[DFT (r2SCAN)] rutile GeO2 [P42/mnm], interstitial H, charge +1: on-site force constant of H (softest direction) = 3.0 eV/Å², on-site force constant of H (intermediate direction) = 5.8 eV/Å², on-site force constant of H (stiffest direction) = 37.6 eV/Å²